{"formula": "Cu4 Si4 Y1 Zr2", "sg": "Immm", "xc": "r2SCAN", "Y 4d partial density of states at the Fermi level per eV per Y atom": 0.73, "Zr 4d partial density of states at the Fermi level per eV per Zr atom": 1.08, "Cu 3d partial density of states at the Fermi level per eV per Cu atom": 0.10, "Si 3p partial density of states at the Fermi level per eV per Si atom": 0.17}
{"formula": "As4 Cu2 Sc1 Y1", "sg": "P4mm", "xc": "r2SCAN", "Y 4d partial density of states at the Fermi level per eV per Y atom": 0.15, "Sc 3d partial density of states at the Fermi level per eV per Sc atom": 0.20, "Cu 3d partial density of states at the Fermi level per eV per Cu atom": 0.10, "As 4s partial density of states at the Fermi level per eV per As atom": 0.022, "As 4p partial density of states at the Fermi level per eV per As atom": 0.24}
{"formula": "Br2 O2 Sr2 Zn1", "sg": "I4/mmm", "xc": "r2SCAN+rVV10", "avg. Bader vol. (Sr) [Å3]": 17.0, "avg. Bader vol. (Zn) [Å3]": 9.8, "avg. Bader vol. (O) [Å3]": 13.3, "avg. Bader vol. (Br) [Å3]": 33.2}
{"formula": "Br4 In1 K2 Na1", "sg": "P2/m", "xc": "HSE06", "theoretical smallest direct band-gap energy E_g,dir [eV]": 3.76, "theoretical band gap in the presence of spin-orbit coupling [eV]": 3.60}
{"formula": "In5 Th3", "sg": "Cmcm", "xc": "r2SCAN", "D(E_F) [per eV per atom]": 0.48}
{"formula": "K2 Na1 Np1 O5", "sg": "Immm", "xc": "r2SCAN", "E_f [eV/atom]": -2.32}
{"formula": "In1 Pd2 Pu2", "sg": "P4/mbm", "xc": "r2SCAN", "D(E_F) [per eV per atom]": 1.07}
{"formula": "Bi1 Sn1 Te3 Tl1", "sg": "P2_1/m", "xc": "r2SCAN+rVV10", "number of 6s electrons per thallium atom in filled states": 1.9, "centroid of the occupied Tl 6s PDOS (E_VBM = 0) [eV]": -5.58, "number of 6p electrons per thallium atom in filled states": 1.1, "number of 6s electrons per bismuth atom in filled states": 2.0, "centroid of the occupied Bi 6s PDOS (E_VBM = 0) [eV]": -11.05, "number of 6p electrons per bismuth atom in filled states": 2.6}
{"formula": "Ga1 Ir2 Mo1", "sg": "P4/mmm", "xc": "r2SCAN", "compression modulus [GPa]": 287}
{"formula": "Br4 La1 Na1", "sg": "P2/c", "xc": "HSE06", "theoretical electronic band gap [eV]": 5.05}
{"formula": "Ca2 Rh4 Sb3 Y1", "sg": "P-4m2", "xc": "r2SCAN", "E_f [eV/atom]": -0.84}
{"formula": "Cs2 La1 O6 Pu1", "sg": "Fm-3m", "xc": "r2SCAN", "distance to the convex hull [meV atom⁻¹]": 0.0, "E_coh per atom [eV/atom]": 5.22, "theoretical density [g/cm3]": 6.93, "heat of formation with spin-orbit effects included [eV/atom]": -2.726}
{"formula": "Co3 Ga1 Pr3", "sg": "Cmcm", "xc": "r2SCAN", "principal component of the electric field gradient at the gallium site [×10²¹ V/m²]": -5.74, "Ga-site field-gradient asymmetry parameter": 0.90, "magnitude of the Ga quadrupole coupling constant [MHz]": 23.7, "highest ν_NQR(Ga) [MHz]": 13.4}
{"formula": "Fe1 O4 V1 Zn1", "sg": "C2/m", "xc": "r2SCAN+U", "m_e* at 10° from the ab-plane normal [m₀]": 1.2, "electron effective mass along [010] [m₀]": 2.5, "electron effective mass at 10° from the a axis [m₀]": 5.0}
{"formula": "Cr3 P4 Pd1", "sg": "Pm", "xc": "r2SCAN", "E_f [eV/atom]": -0.47}
{"formula": "Fe4 Rh1 Zr5", "sg": "P4/mmm", "xc": "r2SCAN", "Zr 4d partial density of states at the Fermi level per eV per Zr atom": 0.44, "Fe 3d partial density of states at the Fermi level per eV per Fe atom": 0.85, "Rh 4d partial density of states at the Fermi level per eV per Rh atom": 0.38}